First-principles data

DFT-r2SCAN run on Ga2O3 [C2/m, no. 12], β-gallia-type structure, axes b < c < a, β = 104°, in tension along [10-1], other stresses relaxed (remark: past the first instability in r2SCAN) finished: strain perpendicular to both the pulling direction and [010] at 10% axial extension = -2.2 %, strain perpendicular to both the pulling direction and [010] at 10.6% axial extension = -2.1 %, strain perpendicular to both the pulling direction and [010] at 11.2% axial extension = -1.9 %, strain perpendicular to both the pulling direction and [010] at 12.5% axial extension = -1.1 %
CCSD(T)//ωB97X-D3(BJ) run on gas-phase dissociative ionization e⁻ + AlMe2Br → AlMe2⁺ + Br + 2 e⁻ (remark: not checked against measurements) finished: thermodynamic threshold (T = 0 K) = 10.74 eV
r²SCAN+rVV10//rev-vdW-DF2 run on the reaction CCCH(O)O* → HCOO* + C2* on Mo(321) (remark: the same calculation in rev-vdW-DF2 missed its lab check) finished: forward barrier Ea,fwd, referenced to the adsorbed reactant = 0.36 eV
RPBE//r²SCAN+rVV10 run on hydroxylated α-cristobalite SiO2(101) with 4.9 single silanols per nm², etch step (*O)3Si(OH) + HF(g) + HF(g) → (*O)2SiF(OH) + *OH + HF(g) (HF breaking the Si-O back bond, with a second HF as the proton's relay), 1.63 nm² cell (remark: r2SCAN+rVV10 missed its lab check on barriers) finished: forward activation barrier starting from the adsorbed reactant = 1.56 eV, ΔETS (relative to the separated reactants) = 0.78 eV, activation energy of the reverse reaction, measured from the adsorbed products = 0.44 eV